Formula; Symmetry; Case; Theory; Remark; Result
(100)-oriented orthorhombic TiMo surface; No. 65; 11.1 Å thick film; DFT (PBE); -; "mean nearest-neighbour distance 2.626 angstrom; slab thickness d between the centres of the outermost atoms 9.422 angstrom; smallest interatomic separation 2.573 angstrom"
(110)-oriented NaCl-type HfC surface; -; 9.8 Å thick film; DFT (PBEsol); -; "mean nearest-neighbour distance 2.213 angstrom; slab thickness d between the centres of the outermost atoms 7.989 angstrom; smallest interatomic separation 2.158 angstrom"
(001)-oriented orthorhombic ordered Hf0.4Ti0.6N surface; No. 71; 15.3 Å thick film; DFT (PBEsol); -; "mean nearest-neighbour distance 2.120 angstrom; slab thickness d between the centres of the outermost atoms 13.55 angstrom; smallest interatomic separation 2.075 angstrom"
(110)-oriented cubic NiO surface; No. 225; 7.3 Å thick film; DFT (PBEsol); "not the ground state; doubtful"; "mean nearest-neighbour distance 1.986 angstrom; slab thickness d between the centres of the outermost atoms 5.680 angstrom; smallest interatomic separation 1.915 angstrom"
(100)-oriented orthorhombic TiNiGeSi surface; No. 31; 3.9 Å thick film; DFT (PBE); -; "mean nearest-neighbour distance 2.426 angstrom; slab thickness d between the centres of the outermost atoms 2.494 angstrom; smallest interatomic separation 2.348 angstrom"
(10-10)-oriented trigonal YF3 surface; No. 164; 10.2 Å thick film; DFT (PBEsol); -; "mean nearest-neighbour distance 2.222 angstrom; slab thickness d between the centres of the outermost atoms 9.030 angstrom; smallest interatomic separation 2.163 angstrom"
(10-10)-oriented trigonal Au2CuSn3 surface; No. 164; 3.7 Å thick film; DFT (PBEsol); -; "mean nearest-neighbour distance 2.647 angstrom; slab thickness d between the centres of the outermost atoms 2.140 angstrom; smallest interatomic separation 2.590 angstrom"
(111)-oriented L12 Pt3Zn surface; No. 221; 11.2 Å thick film; DFT (PBEsol); -; "mean nearest-neighbour distance 2.704 angstrom; slab thickness d between the centres of the outermost atoms 8.964 angstrom; smallest interatomic separation 2.690 angstrom"
(11-20)-oriented 2H-AuAlO2 surface; -; 7.3 Å thick film; DFT (PBE); -; "mean nearest-neighbour distance 1.909 angstrom; slab thickness d between the centres of the outermost atoms 6.055 angstrom; smallest interatomic separation 1.786 angstrom"
(11-20)-oriented rhombohedral YInP2 surface; No. 166; 8.0 Å thick film; DFT (PBE); -; "mean nearest-neighbour distance 2.619 angstrom; slab thickness d between the centres of the outermost atoms 6.474 angstrom; smallest interatomic separation 2.565 angstrom"
Ni2Cu3; -; (001) thin film, roughly 13 Å in thickness, a {110} face of the cubic parent, outermost nickel substituted with cobalt; DFT (PBE); -; "mean nearest-neighbour distance 2.475 angstrom; thickness excluding van der Waals radii 11.29 angstrom; distance from a substituent to the closest unsubstituted atom of the slab 2.461 angstrom"
(001)-oriented C54 TiGe2 surface; No. 70; 6.6 Å thick film; DFT (PBE); -; "mean nearest-neighbour distance 2.668 angstrom; slab thickness d between the centres of the outermost atoms 4.649 angstrom; smallest interatomic separation 2.595 angstrom"